DFT results

SrCu9Ge4 (I4/mcm) | DFT (r2SCAN) | hyperbolic bandwidth 0.00 eV | interband ε2 averaged over 800–2500 nm 44
AgGa (Pnma) | DFT (r2SCAN) | hyperbolic bandwidth 0.00 eV | interband ε2 averaged over 800–2500 nm 49
Ca3Hf2TaN6 (C2/m) | DFT (r2SCAN) | hyperbolic bandwidth 0.00 eV | interband ε2 averaged over 800–2500 nm 1.3
Fe5As (Cmmm) | DFT (r2SCAN) | hyperbolic bandwidth 0.00 eV | interband ε2 averaged over 800–2500 nm 38
La2Au7Al12 (P-3) | DFT (r2SCAN) | hyperbolic bandwidth 0.00 eV | interband ε2 averaged over 800–2500 nm 38
Ba2PdIn2 (C2/m) | DFT (r2SCAN) | hyperbolic bandwidth 0.00 eV | interband ε2 averaged over 800–2500 nm 28
LaAu9Ga3 (C2/m) | DFT (r2SCAN) | hyperbolic bandwidth 0.00 eV | interband ε2 averaged over 800–2500 nm 57
Y2VRu3 (Cmmm) | DFT (r2SCAN) | hyperbolic bandwidth 0.00 eV | interband ε2 averaged over 800–2500 nm 35
RhCuGa4 (I41/amd) | DFT (r2SCAN) | hyperbolic bandwidth 0.00 eV | interband ε2 averaged over 800–2500 nm 36
MnZn3 (P63/mmc) | DFT (r2SCAN) | hyperbolic bandwidth 0.00 eV | interband ε2 averaged over 800–2500 nm 22
YAgZn10 (Pmmm) | DFT (r2SCAN) | hyperbolic bandwidth 0.00 eV | interband ε2 averaged over 800–2500 nm 38
Y3Ni4Zn2 (C2/m) | DFT (r2SCAN) | hyperbolic bandwidth 0.00 eV | interband ε2 averaged over 800–2500 nm 39
SrInSn (P-6m2) | DFT (r2SCAN) | hyperbolic bandwidth 0.00 eV | interband ε2 averaged over 800–2500 nm 15
Ba2IrO4 (I4/mmm) | DFT (r2SCAN) | hyperbolic bandwidth 0.94 eV | interband ε2 averaged over 800–2500 nm 0.04
Ba2RhSn6 (P-3m1) | DFT (r2SCAN) | hyperbolic bandwidth 0.00 eV | interband ε2 averaged over 800–2500 nm 40
BaCaSi4 (Pbam) | DFT (r2SCAN) | hyperbolic bandwidth 0.00 eV | interband ε2 averaged over 800–2500 nm 42
Fe2Co (Cmcm) | DFT (r2SCAN) | hyperbolic bandwidth 0.00 eV | interband ε2 averaged over 800–2500 nm 22
Sr2Au4Sn3Bi (P-4m2) | DFT (r2SCAN) | hyperbolic bandwidth 0.00 eV | interband ε2 averaged over 800–2500 nm 36
Sr2PdAu3As4 (P-4m2) | DFT (r2SCAN) | hyperbolic bandwidth 0.00 eV | interband ε2 averaged over 800–2500 nm 34
ZrNiCu (I4mm) | DFT (r2SCAN) | hyperbolic bandwidth 0.00 eV | interband ε2 averaged over 800–2500 nm 14
CaCoGe2 (Cmcm) | DFT (r2SCAN) | hyperbolic bandwidth 0.00 eV | interband ε2 averaged over 800–2500 nm 28
Au4Ge2Bi3 (P-1) | DFT (r2SCAN) | hyperbolic bandwidth 0.00 eV | interband ε2 averaged over 800–2500 nm 64
LaPd2Sn (Pnma) | DFT (r2SCAN) | hyperbolic bandwidth 0.00 eV | interband ε2 averaged over 800–2500 nm 30
Ba2CuAgAu6 (C2/m) | DFT (r2SCAN) | hyperbolic bandwidth 0.00 eV | interband ε2 averaged over 800–2500 nm 31
La2NiAu (P21/m) | DFT (r2SCAN) | hyperbolic bandwidth 0.00 eV | interband ε2 averaged over 800–2500 nm 30
NbAu3Zn2 (P4/mmm) | DFT (r2SCAN) | hyperbolic bandwidth 0.00 eV | interband ε2 averaged over 800–2500 nm 43
Mg3Pd2In2 (R-3m) | DFT (r2SCAN) | hyperbolic bandwidth 0.00 eV | interband ε2 averaged over 800–2500 nm 23
ScRh4Sn2 (R-3m) | DFT (r2SCAN) | hyperbolic bandwidth 0.00 eV | interband ε2 averaged over 800–2500 nm 35
ScTiRh (P4/nmm) | DFT (r2SCAN) | hyperbolic bandwidth 0.00 eV | interband ε2 averaged over 800–2500 nm 42
V4W5Mo (P4/mmm) | DFT (r2SCAN) | hyperbolic bandwidth 0.00 eV | interband ε2 averaged over 800–2500 nm 32
Ca2Ni2Al (C2/c) | DFT (r2SCAN) | hyperbolic bandwidth 0.00 eV | interband ε2 averaged over 800–2500 nm 41
AgAu7Ga3 (C2/m) | DFT (r2SCAN) | hyperbolic bandwidth 0.00 eV | interband ε2 averaged over 800–2500 nm 54